First-principles data

| formula | space group | case | theory | result |
|---|---|---|---|---|
| Al$_{5}$As$_{6}$Ga | Pmm2, orthorhombic | +2.4% biaxial strain in the (001) plane | GFN1-xTB (tight binding) | strain energy 5.671 meV/atom; mean in-plane stress σ$_{∥}$ (positive = tensile) 1.657 GPa |
| Al$_{2}$Ru | I4/mmm, tetragonal | -1.5% biaxial strain in the (100) plane | SG4 | strain energy 6.762 meV/atom; mean in-plane stress σ$_{∥}$ (positive = tensile) -5.243 GPa |
| A15 CoV$_{3}$ | - | -2% uniaxial strain along [001] | PET-OMAD-S (machine-learned potential) | strain energy 4.640 meV/atom; uniaxial normal stress (compression negative) -6.305 GPa |
| Ge7Si | Cm | +2.25% uniaxial strain along [100], other dimensions held | GFN1-xTB (tight binding) | strain energy 4.394 meV/atom; uniaxial normal stress (compression negative) 2.502 GPa |
| S$_{7}$SeSn$_{3}$Ti | R3m, rhombohedral | +2% uniaxial strain along [0001], other dimensions held | PET-MAD-S 1.6 (machine-learned potential) | strain energy 2.726 meV/atom; uniaxial normal stress (compression negative) 1.864 GPa |
| Ta2TiSiC4 | P3m1 | +2% biaxial strain in the (10-10) plane, other dimensions held | MACE-MPA-0 (machine-learned potential) | strain energy 11.49 meV/atom; mean in-plane stress σ$_{∥}$ (positive = tensile) 6.860 GPa |
| CSi$_{4}$Sn$_{3}$ | Pmm2, orthorhombic | -1% biaxial strain in the (001) plane | PET-MAD-S 1.6 (machine-learned potential) | strain energy 1.634 meV/atom; mean in-plane stress σ$_{∥}$ (positive = tensile) -1.198 GPa |
| S$_{8}$Sn$_{3}$Ti | P3m1, trigonal | -1% uniaxial strain along [1-100] | rev-vdW-DF2 | strain energy 0.805 meV/atom; uniaxial normal stress (compression negative) -1.196 GPa |
| fluorite-type AuIn$_{2}$ | - | +1.8% shear strain between [001] and [110] | HISS | strain energy 1.153 meV/atom; shear stress component 0.714 GPa |
| MnTiF6 | P-1 | -3% biaxial strain in the (010) plane | PET-OMat-S (machine-learned potential) | strain energy 4.098 meV/atom; mean in-plane stress σ$_{∥}$ (positive = tensile) -1.530 GPa |
| alpha-dibismuth triselenide | - | -1.5% uniaxial strain along [1-100] | rev-vdW-DF2 | strain energy 1.220 meV/atom; uniaxial normal stress (compression negative) -0.878 GPa |
| Ag$_{3}$Cu$_{5}$ | P2/m, monoclinic | +1.5% biaxial strain in the (001) plane | r²SCAN | strain energy 1.768 meV/atom; mean in-plane stress σ$_{∥}$ (positive = tensile) 1.534 GPa |